{"compound": "LiH3O2", "space_group": "C2/m", "system": "P_{O} defect (3-fold site), 1 in 16", "method": "HSE06+D3(BJ)", "calculated maximum gap around the Fermi energy [eV]": 2.538, "calculated electronic gap between occupied and empty levels [eV]": 2.000, "net μ_spin per cell [Bohr magnetons]": 1, "maximum site-projected spin moment [Bohr magnetons]": 0.114}
{"compound": "ordered K1.75Li0.25O", "space_group": "P-43m", "method": "DFT-HSE06", "E_form [eV/atom]": -0.96}
{"compound": "SnBr2", "space_group": "P-3m1", "system": "nanosheet, 2 layers", "method": "rev-vdW-DF2", "cleavage energy Ecl [J/m²]": 0.19}
{"compound": "Ti2PSe2", "space_group": "R-3m", "system": "nanosheet, 3 layers", "method": "HSE06+D3(BJ)", "electronic density of states near the Fermi level (within about 0.2 eV) [states/eV per atom]": 0.325}
{"compound": "Sc6GeS5", "space_group": "C2/m", "system": "Se substituting for S (site 3 of 3), 1 in 20", "method": "DFT-HSE06", "substitution energy [eV]": 0.55}
{"compound": "RhAu2Zn3", "space_group": "P4/mmm", "method": "DFT-r2SCAN", "volume per atom [Å3/atom]": 14.9}
{"compound": "HfVO4(100) slab", "space_group": "C2/m", "system": "6.0 Å film", "method": "DFT-HSE06", "valence band maximum below the vacuum level [eV]": 6.81}
{"compound": "ZrNbRu2", "space_group": "P4/mmm", "system": "Hf substituting for Zr, 1 in 8", "method": "DFT-PBEsol", "electronic density of states near the Fermi level (within about 0.4 eV) [states/eV per atom]": 0.955}
{"compound": "Sn3Ge7Si2", "space_group": "P3m1", "system": "neutral Ge vacancy (site 2 of 7), 36-atom cell, from the pure elements", "method": "PET-OMat-S (machine-learned potential)", "formation energy [eV]": 2.16}
{"compound": "inverse spinel CuGa2O4", "space_group": "Imma", "method": "DFT-PBEsol", "maximum site-projected spin moment [Bohr magnetons]": 0.627}
{"compound": "delafossite AgInO2", "space_group": "R-3m", "system": "Re substituting for In, 1 in 7", "method": "PBEsol+SOC", "remark": "doubtful: the moment doesn't fit the electron count, so bands are partly filled on this k-mesh", "net μ_spin per cell [Bohr magnetons]": 2.887, "maximum site-projected spin moment [Bohr magnetons]": 2.157, "largest orbital moment magnitude on any atom [Bohr magnetons]": 0.104}
{"compound": "Al3PAsSb", "space_group": "C222", "system": "N_{As} defect, 25% N", "method": "DFT-PBEsol", "calculated electronic gap between occupied and empty levels [eV]": 0.000}
{"compound": "FrTlCl3", "space_group": "Fm-3m", "method": "DFT-PBEsol", "volume per atom [Å3/atom]": 33.9}
{"compound": "Ta8Nb2C7S", "space_group": "C2/m", "system": "middle pair", "method": "DFT-r2SCAN", "d_min(S–S) [Å]": 4.606}
{"compound": "CaLaSi2", "space_group": "Cmcm", "system": "(001) surface, 13.1 Å film", "method": "r²SCAN+D3(BJ)", "work function φ [eV]": 3.69}
{"compound": "Ga8Al3", "space_group": "C2/m", "system": "(100) surface, 4.3 Å film", "method": "DFT-r2SCAN", "remark": "doubtful", "electronic density of states near the Fermi level (within about 0.2 eV) [states/eV per atom]": 0.446}